First-principles data

WTiMoS6 (Cm) was studied in PBE+D3(BJ), where its mean spacing of the layers equals 5.883 Å.
Within DFT (PBE), a neutral Hf-on-Pt antisite defect in a sheet of PtZrHfS6 (pure-element reservoirs, 36-atom supercell) is found to have a formation energy of -4.15 eV.
SnGeSb4Te8 (P2/m) was studied in r2SCAN meta-GGA, where its density of states within about 0.4 eV of the Fermi level equals 0.387 states/eV per atom.
Within PET-MAD-S 1.6 (machine-learned potential), the (110) face of MoW6 (C2/m) (4.3 Å slab) is found to have a surface energy of 3.60 J/m².
TiWCr2C2 (P4mm) was studied in DFT (PBEsol), where its lowest optical phonon at the zone centre (negative if imaginary) equals 144.6 cm⁻¹.
InSbSeTe2 (R3m) was studied in PBE+D3(BJ), where its shear modulus (Hill average) equals 10.98 GPa, its Young's modulus (Hill average) equals 29.97 GPa, its elastic constant C11 equals 72.25 GPa, its elastic constant C12 equals 33.56 GPa, its elastic constant C13 equals 26.42 GPa and its elastic constant C33 equals 37.82 GPa.
Experimentally, In0.5Al0.5N (alloy, wurtzite, P63mc) has an optical gap of 2.56 eV (film, sputtered on sapphire, degenerate n-type 10^20-10^21 cm-3, Burstein-Moss shifted). Within DFT-LDA, ordered In0.5Al0.5N (Pm) is found to have a theoretical band gap of 1.19 eV.
Within DFT (PBEsol), a La substitutional on Ba (site 1 of 2) in Ti3SrBa2O9 (Amm2) (1 in every 4 substituted) is found to have a substitution energy of -1.39 eV.
The (0001) surface of Mn3Sn (P63/mmc) (4.2 Å film) was studied in r2SCAN meta-GGA (remark: doubtful), where its work function equals 4.26 eV.
Within PET-MAD-S 1.6+D3(BJ) (machine-learned potential), a nanosheet of TiZrHfS6 (R3) (1-layer-thick film) is found to have a formation energy of -1.70 eV per atom.
Within DFT (PBEsol), the (10-10) face of TaTiN2 (P-3m1) (12.7 Å slab) (remark: doubtful: it includes the strain energy of another functional's geometry) is found to have a surface energy of 2.17 J/m².
Within DFT (PBEsol), Sn3TiS8 (R-3m) is found to have a formation energy of -0.61 eV per atom.
Within DFT (PBEsol), the (110) face of Ga4CoTh (Cmcm) (4.0 Å slab) (remark: doubtful) is found to have a density of states within about 0.2 eV of the Fermi level of 0.579 states/eV per atom.
Experiment gives ZrO2 (phase not stated) an electron affinity of 2.4 eV. The (001) surface of cotunnite-type ZrO2 (Pnma) (6.5 Å film) was studied in PBE0@PBE, where its electron affinity equals 1.96 eV.
Within DFT (PBEsol), Li4H4SeSO10 (P1) is found to have a formation energy of -1.56 eV per atom.
SbSe3 (P4/mmm) was studied in r2SCAN meta-GGA, where its density of states within about 0.2 eV of the Fermi level equals 0.532 states/eV per atom.
Within DFT-LDA, the (11-20) face of Sc2OSSe (P63mc) (7.1 Å slab) is found to have an ionization energy of 5.17 eV.
A Cl substitutional on O (next to 1 Hf and 1 Ta) in TaHfBa2O6 (P4/mmm) (1 in every 18 substituted) was studied in DFT-LDA, where its density of states within about 0.4 eV of the Fermi level equals 0.197 states/eV per atom.
The (11-20) face of In4AuCo (R-3m) (6.8 Å slab) was studied in r2SCAN meta-GGA, where its density of states within about 0.2 eV of the Fermi level equals 0.650 states/eV per atom.
ordered In0.5Ga0.5Sb (P3m1) was studied in DFT (PBE) (remark: without LO-TO splitting), where its highest zone-center phonon equals 194 cm⁻¹.
The (010) face of WTa4C5 (Immm) (6.6 Å slab) was studied in PET-OMat-S (machine-learned potential), where its surface energy equals 1.04 J/m².
Within DFT (PBE), the (010) surface of TaW2Mo2 (Fmm2) (4.5 Å film) is found to have a surface energy of 2.82 J/m².
Experimentally, CdTe (cubic, F-43m) has an electron affinity of 4.28 eV. Within revPBE, the (10-10) face of wurtzite cadmium telluride (P63mc) (8.1 Å slab) is found to have an electron affinity of 3.74 eV.
Within DFT (PBE), a nanosheet of FePTe3 is found to have an electron affinity of 4.65 eV.